trigonal GaAl2In3As3Sb3 (P31m)
functional: r²SCAN
remark: doubtful: the gap is so narrow that the bands may be inverted
electron effective mass m*: 0.04 m₀

rhombohedral barium zirconium oxide (R-3)
functional: TM
electron effective mass m*: 0.53 m₀

Ba3Sr3BiSb2Cl3 (Cm)
functional: rev-vdW-DF2
remark: doubtful
electron effective mass m*: 0.42 m₀

tetragonal AuAgLa4Li2O4Se4 (I-42m)
functional: vdW-DF3-opt2
electron effective mass m*: 0.26 m₀

rhombohedral PtNiO3 (R-3)
functional: r²SCAN
remark: not the ground state
electron effective mass m*: 2.02 m₀

trigonal Zn2KCsAs2 (P-3m1)
functional: r²SCAN
electron effective mass m*: 0.09 m₀

SnGeSi4N8 (Pm)
functional: GFN1-xTB (tight binding)
remark: doubtful
electron effective mass m*: 1.65 m₀

monoclinic Bi2Ba2S5 (C2/m)
functional: r2SCAN+SOC
electron effective mass m*: 0.40 m₀

BiSb3S2Se2Te2 (Pm)
functional: r2SCAN+D3(BJ)
electron effective mass m*: 0.17 m₀

cubic CrRb3H6 (Fm-3m)
functional: r2SCAN+rVV10
electron effective mass m*: 0.61 m₀

monoclinic ordered Hf0.5Zr0.5Se2 (Pc)
functional: r²SCAN
remark: doubtful
electron effective mass m*: 1.35 m₀

monoclinic Hg2Ag4SeSI4 (Cm)
functional: mBJ
electron effective mass m*: 0.37 m₀

monoclinic ZnCd4Se3S2 (C2)
functional: r²SCAN
electron effective mass m*: 0.12 m₀

tetragonal ordered Rb0.8K0.2F (I4/mmm)
functional: GAM
electron effective mass m*: 0.49 m₀

monoclinic Cd6S5Te (C2)
functional: r²SCAN
electron effective mass m*: 0.14 m₀

monoclinic InAt3 (C2/m), 2D slab, 1L nanosheet
functional: LDA
electron effective mass m*: 1.04 m₀

monoclinic Zn2Ag3CuSi2S8 (C2)
functional: r²SCAN
electron effective mass m*: 0.22 m₀

cubic AuBa2P (Fm-3m)
functional: r2SCAN+D3(BJ)-ATM+SOC
electron effective mass m*: 0.17 m₀

AlIn2GaSe2S2 (Cm)
functional: r2SCAN+D3(BJ)
remark: doubtful
electron effective mass m*: 0.34 m₀

monoclinic Ta3LiO8 (P2_1/c)
functional: r²SCAN
electron effective mass m*: 1.77 m₀

tetragonal Lu2SbPO8 (P-42m)
functional: PBEsol
electron effective mass m*: 0.60 m₀

monoclinic SnMgGeO3 (Cm)
functional: PBEsol
electron effective mass m*: 0.54 m₀

monoclinic CrVCl4I2 (C2/m)
functional: HSE06
remark: not the ground state; doubtful
electron effective mass m*: 0.63 m₀

orthorhombic HgCd5Mg2S8 (Fmm2)
functional: r²SCAN
electron effective mass m*: 0.18 m₀

Ta3NbN4O4 (C2)
functional: r²SCAN
electron effective mass m*: 0.41 m₀

Cs2GeBr4ClI (I4mm)
functional: HSE06
electron effective mass m*: 0.47 m₀

monoclinic Sn2ZrS4Se2 (C2/m), 2D slab, 1L nanosheet
functional: rVV10
electron effective mass m*: 0.62 m₀

trigonal SnB2O3F2 (P31m)
functional: r2SCAN+rVV10
electron effective mass m*: 1.10 m₀

monoclinic Ge3C5 (Cm)
functional: LDA
electron effective mass m*: 0.46 m₀

tetragonal ZrHfSr2O6 (P4/m)
functional: PBEsol
electron effective mass m*: 0.50 m₀

MgZn2S2Se (Imm2)
functional: SOGGA
electron effective mass m*: 0.17 m₀

rhombohedral Y2GeCl2 (R-3m)
functional: r²SCAN
electron effective mass m*: 0.35 m₀